PBE0-D3(BJ)//ωB97X-D3(BJ) gives dissociative electron attachment to gas-phase SrI yielding I⁻ and Sr (remark: not checked against measurements; the neutral has a lower form) an E_th (thermochemical, 0 K) of 0.06 eV. B2GP-PLYP-D3(BJ)//ωB97X-D3(BJ) predicts that the gas-phase dissociative ionization e⁻ + ClNO → NO⁺ + Cl + 2 e⁻ (remark: not checked against measurements) has an E_th (thermochemical, 0 K) of 10.81 eV. r2SCAN-D4//ωB97X-D3(BJ) gives the gas-phase dissociative electron attachment e⁻ + Ru(EtCp)Me(CO)2 → RuMe(CO)2 + EtCp⁻ (remark: not checked against measurements) an E_th (thermochemical, 0 K) of 2.46 eV. r2SCAN-D4//ωB97X-D3(BJ) gives the GeCl + H⁻ channel of DEA to gaseous GeHCl (remark: not checked against measurements) an E_th (thermochemical, 0 K) of 2.04 eV.